compound  symmetry  case  functional  remark  result
SrZn2Y  Fm-3m  -  PBEsol  -  lowest optical phonon at the zone centre (negative if imaginary) 88.50 cm⁻¹; electrons' mean free path at 300 K 4.385 nm
orthorhombic Au2 Cu1 Nb3 Zn6  Cmmm, No. 65  -  r2SCAN  -  density of states within about 0.4 eV of the Fermi level 0.379 states/eV per atom; highest zone-centre vibration of the computed cell 235.4 cm⁻¹; energy of mixing from NbCuZn2 and NbAuZn2 in the P4/mmm structure -5.349 meV/atom
FrGaO2  I-42d  -1.2% biaxial strain in the (001) plane  r2SCAN+D3(BJ)-ATM  without LO-TO splitting  top optical phonon 838 cm⁻¹
cubic Ag2 Ca1 In1  Fm-3m, No. 225  at 1.5 GPa  PBEsol  -  volume 20.3 Å³ per atom